Au-In-Ga compound Au<sub>4</sub>In<sub>3</sub>Ga<sub>4</sub> (Immm)
functional: r²SCAN
cell volume per atom: 20.1 Å3/atom

silver copper rhodium oxide Ag<sub>2</sub>CuRhO<sub>4</sub> (P2/m)
functional: r2SCAN+U
shortest Rh–O distance: 1.97 Å
shortest Cu–O distance: 1.99 Å
shortest Ag–O distance: 2.02 Å

Ba-Ni compound Ba<sub>5</sub>Ni (Cm)
functional: r²SCAN
normalized volume derivative of the magnetic moment, (V/M)(dM/dV): 0.13
bulk modulus B: 10.6 GPa

Ba2Au6AlSi (Immm)
functional: r²SCAN
wavelength of the dip in R(λ): 460 nm
reflectivity at the dip: 40 %

Ba-Pd-Bi compound Ba<sub>2</sub>Pd<sub>5</sub>Bi<sub>3</sub> (Ibam)
functional: r2SCAN+rVV10
average net Bader charge per Ba atom: 1.30 e
average net Bader charge per Pd atom: -0.54 e
average net Bader charge per Bi atom: 0.04 e

Mg-Ag-Au compound MgAg<sub>2</sub>Au<sub>9</sub> (P4/mmm)
functional: r²SCAN
n(Ag 4d) per atom summed over filled states: 9.9
band center ε_4d − E<sub>F</sub> of occupied Ag states: -4.57 eV
n(Au 5d) per atom summed over filled states: 9.8
band center ε_5d − E<sub>F</sub> of occupied Au states: -4.51 eV

barium zinc silicide Ba<sub>4</sub>Zn<sub>3</sub>Si<sub>5</sub> (P-6m2)
functional: r²SCAN
cell volume per atom: 26.6 Å3/atom

YFe2GeSi (I4mm)
functional: r²SCAN
calculated E<sub>gap</sub>: 0.00 eV

Sr3Ag3Zn8 (Immm)
functional: r²SCAN
hyperbolic window width: 0.00 eV
avg. Im ε<sub>inter</sub> for λ from 800 to 2500 nm: 46

BaYZn<sub>3</sub>GaO<sub>7</sub> (P6<sub>3</sub>mc)
functional: r²SCAN
conduction-band effective mass: 0.34 m_0

magnesium bismuth nitride Mg<sub>2</sub>BiN (R-3m)
functional: r²SCAN
intensity reflection coefficient at 450 nm: 42 %
intensity reflection coefficient at 550 nm: 23 %
intensity reflection coefficient at 633 nm: 58 %
intensity reflection coefficient at 650 nm: 61 %

TmNiO<sub>3</sub> (thulium nickelate) (P2<sub>1</sub>/c)
functional: r2SCAN+U
valence band edge splitting ΔE<sub>v</sub> between spin channels: 0.76 eV
conduction band edge splitting ΔE<sub>c</sub> between spin channels: 1.28 eV

Sc-Mo compound ScMo<sub>5</sub> (Cmmm)
functional: r²SCAN
formation energy from the elements: 0.02 eV atom⁻¹

La-Pt-Ga compound La<sub>4</sub>Pt<sub>3</sub>Ga (Pmm2)
functional: r²SCAN
intensity reflection coefficient at 450 nm: 44 %
intensity reflection coefficient at 550 nm: 44 %
intensity reflection coefficient at 633 nm: 46 %
intensity reflection coefficient at 650 nm: 48 %

cesium silver barium bromide Cs<sub>2</sub>AgBaBr<sub>5</sub> (Cmc2<sub>1</sub>)
functional: HSE
calculated minimum direct energy gap: 4.03 eV
calculated band gap including spin-orbit coupling: 4.00 eV

GdScSi (I4/mmm)
functional: r²SCAN
avg. Im ε<sub>inter</sub> for λ from 800 to 2500 nm: 17